| compound | space group | system | functional | result |
|---|---|---|---|---|
| MnIr3O8 | R-3m | under uniaxial strain of -1% in the [11-20] direction | rev-vdW-DF2 | mean transverse normal strain 0.434 % |
| NaAlSe2 | I4/mcm | - | r²SCAN | E_form -1.2 eV per atom |
| BeZnHgSe3 | Cm | - | GGA-PBEsol | harmonic average of the effective mass of holes over crystal directions 0.225 m_0 |
| D019 Ti3Al | - | sheared by +3.6% between the [1-100] and [0001] axes | SCAN+rVV10 | strain energy E_s 4.899 meV/atom; shearing stress 2.410 GPa |